Crystal, Space group, Case, Method, Remark, Result
rearranged amorphous SiO₂ with OH, -, "one impact of a neutral 25 eV Ar atom, incidence ⊥ surface, O 1.06 Å off the incident axis at depth 2.2 Å, Si 1.50 Å off it at depth 2.4 Å, slab T = 0 K, depth from the top host atom (+ below, − above)", r2SCAN molecular dynamics, "the total energy wasn't well conserved; one trajectory, not a mean; a learned potential made the glass", kinetic energy of the target slab 270 fs into the simulation 7.71 eV
cubic cobalt, "Fm3̄m, No. 225", "densely packed, square-faceted A step on the (111) facet, no reconstruction, monolayer-high, from the (557) vicinal surface with 12.0 Å wide terraces", LDA on rescaled PBEsol geometries, the same calculation in r2SCAN+rVV10 missed its lab check, step energy per repeat unit along the edge 564 meV; step formation energy β per unit length 232.9 meV/Å
cubic molybdenum, "Im3̄m, No. 229", Cd impurity, RPBE on r2SCAN geometries, the same calculation in r2SCAN missed its lab check on differences between solutes, "Q_vac (equilibrium, from the most stable site) 3.60 eV"
isolated Mg adatom on Cl-passivated Si(111) with one Cl per top-layer Si atom, -, -, rev-vdW-DF2, "the same calculation in r2SCAN+rVV10 missed its lab check on metal adatoms; the adatom is metastable, as it's lower once it enters or rearranges the surface", "adatom adsorption energy E_ads (gas-phase atom as zero, negative if bound) -0.624 eV"